First-principles data

- Mo5 N8 V3 [P-6m2, No. 187]: v2-sregTM average DOS within approximately ±0.4 eV of the Fermi level 0.422 states/eV per atom
- TaRu2Rh [P4/mmm], neutral Ta vacancy, 32-atom cell: DFT-HSE06 average DOS within approximately ±0.4 eV of the Fermi level 0.788 states/eV per atom
- Au3 Cu2 Ge1 [P4/mmm, No. 123], substitutional Pb on the Ge site (Pb_Ge), substituted fraction x = 1/4: HISS average DOS within approximately ±0.4 eV of the Fermi level 0.259 states/eV per atom
- Ti2 V5 W5 [P3m1, No. 156]: DFT-r2SCAN average DOS within approximately ±0.4 eV of the Fermi level 1.149 states/eV per atom
- ordered Sr0.375Ca0.625 [R-3m, No. 166], neutral missing Ca atom (v_Ca) (site 1 of 3), cell size N_atoms = 32: DFT-HSE06 average DOS within approximately ±0.4 eV of the Fermi level 0.949 states/eV per atom
- C1 Sn1 Ti3 [Cmcm, No. 63]: HISS average DOS within approximately ±0.4 eV of the Fermi level 0.456 states/eV per atom
- Al2 As2 B5 N5 [R3m, No. 160], substitutional P on the N site (P_N) (site 4 of 5), with 20% phosphorus: rVV10 average DOS within approximately ±0.4 eV of the Fermi level 0.088 states/eV per atom
- Ga6N3P2As [Pm], neutral N vacancy (site 2 of 3), 24-atom cell: HSE12s average DOS within approximately ±0.4 eV of the Fermi level 0.085 states/eV per atom
- HfZr2MoC4 [R3m], neutral Hf vacancy, 32-atom cell: DFT-HSE06 average DOS within approximately ±0.4 eV of the Fermi level 0.290 states/eV per atom
- Ba2 Pd4 Sb3 Sc1 [P-4m2, No. 115], substitutional Bi on the Sb site (Bi_Sb) (5-fold site), with 16.7% bismuth: DFT-HSE06 average DOS within approximately ±0.4 eV of the Fermi level 0.425 states/eV per atom
- Mo14 Ta1 W1 [P4/mmm, No. 123], substitutional Hf on the Mo site (Hf_Mo) (site 3 of 5), substituted fraction x = 1/28: DFT-PBEsol average DOS within approximately ±0.4 eV of the Fermi level 0.533 states/eV per atom
- Al6 Co2 Ni3 Ru1 [P2/m, No. 10], substitutional In on the Al site (In_Al) (site 2 of 3), with 16.7% indium: AM05 average DOS within approximately ±0.4 eV of the Fermi level 0.458 states/eV per atom, spin polarization around the Fermi energy 2.64 %, total magnetization of the cell 0.753 μB, maximum local spin moment 0.366 μB
- B6 Mo1 Zr2 [P6/mmm, No. 191]: DFT-PBEsol average DOS within approximately ±0.4 eV of the Fermi level 0.355 states/eV per atom
- Ca1 In1 Pd1 [P31m, No. 157], neutral missing Pd atom (v_Pd) (next to 3 Ca and 6 In), cell size N_atoms = 27: WC average DOS within approximately ±0.4 eV of the Fermi level 0.493 states/eV per atom
- Ag1 Au1 Cu1 Mg3 Y3 [P3, No. 143], neutral Ag on the Mg site (Ag_Mg), cell size N_atoms = 27: r²SCAN+D3(BJ) average DOS within approximately ±0.4 eV of the Fermi level 0.739 states/eV per atom
- Sr2MnO3F [P4/nmm], K substituting for Sr (next to 5 F and 4 O), 12.5% K: DFT-PBEsol (remark: not the ground state) average DOS within approximately ±0.4 eV of the Fermi level 0.195 states/eV per atom, spin polarization around the Fermi energy 87.56 %, total magnetization of the cell 14.98 μB, maximum local spin moment 3.188 μB
- La5Sn3I [P63/mcm]: DFT-r2SCAN average DOS within approximately ±0.4 eV of the Fermi level 0.792 states/eV per atom
- As2 Ca1 Ni2 Y1 [P6_3/mmc, No. 194]: r²SCAN+rVV10 average DOS within approximately ±0.4 eV of the Fermi level 0.499 states/eV per atom
- Co1 O2 Pt1 [R-3m, No. 166], substitutional Ca on the Pt site (Ca_Pt), with 25% calcium: DFT-r2SCAN average DOS within approximately ±0.4 eV of the Fermi level 0.094 states/eV per atom
- Li5 Y3 [Amm2, No. 38]: WC average DOS within approximately ±0.4 eV of the Fermi level 1.060 states/eV per atom
- Ga5 Rh1 Sc1 [P4/mmm, No. 123], substitutional Pd on the Rh site (Pd_Rh), substituted fraction x = 1/4: DFT-r2SCAN average DOS within approximately ±0.4 eV of the Fermi level 0.278 states/eV per atom
- Au1 Co1 Ir2 La6 [R3, No. 146], substitutional Ag on the Ir site (Ag_Ir) (next to 1 Au and 6 La), substituted fraction x = 1/6: DFT-r2SCAN average DOS within approximately ±0.4 eV of the Fermi level 0.859 states/eV per atom
- Al1 Fe1 Ga1 Ta6 [P-6, No. 174]: DFT-PBEsol average DOS within approximately ±0.4 eV of the Fermi level 0.645 states/eV per atom
- TiIr7 [Fm-3m]: MS-B86bl average DOS within approximately ±0.4 eV of the Fermi level 0.747 states/eV per atom
- Sc6SiS5 [C2/m], Ge substituting for Si, 1 in 4: DFT-r2SCAN average DOS within approximately ±0.4 eV of the Fermi level 0.431 states/eV per atom
- Ru4Al5Ge [Cmmm]: DFT-PBEsol average DOS within approximately ±0.4 eV of the Fermi level 0.228 states/eV per atom, Ru2Al3–Ru2Ge3 mixing energy (I4/mmm endmembers as reference) -17.97 meV/atom
- γ-trititanium pentaoxide [C2/c, No. 15], substitutional Al on the O site (Al_O) (site 1 of 3), substituted fraction x = 1/20: optB88-vdW (remark: doubtful: the average over energy may be far from the value at the Fermi level itself, and can even change the other way) average DOS within approximately ±0.4 eV of the Fermi level 0.554 states/eV per atom
- La2 P1 Te1 [R3m, No. 160], neutral Te interstitial (Te_i), cell size N_atoms = 28: DFT (LDA) average DOS within approximately ±0.4 eV of the Fermi level 0.449 states/eV per atom
- MoPt9In2 [P4/mmm]: HSE03 average DOS within approximately ±0.4 eV of the Fermi level 0.490 states/eV per atom
- Ag1 Ba2 O3 [Immm, No. 71]: DFT-PBEsol average DOS within approximately ±0.4 eV of the Fermi level 0.112 states/eV per atom, G_Hill 39.74 GPa, Hill Young's modulus E_H 103.6 GPa, Hill-averaged Poisson ratio 0.303
- Co1 Ga1 Pt1 Ti1 [R3m, No. 160], neutral missing Ga atom (v_Ga), cell size N_atoms = 32: DFT-PBEsol average DOS within approximately ±0.4 eV of the Fermi level 0.677 states/eV per atom, spin polarization around the Fermi energy -3.53 %, total magnetization of the cell 1.741 μB, maximum local spin moment 1.236 μB
- Rh5InAl4 [P4/mmm], Zn substituting for Al (site 1 of 2), 1 in 16: DFT-PBEsol average DOS within approximately ±0.4 eV of the Fermi level 0.254 states/eV per atom